{"compound": "GaAl3O6", "space_group": "Cm", "system": "+2% uniaxial strain parallel to [100]", "method": "DFT-PBE", "mean electron effective mass [electron masses]": 0.35}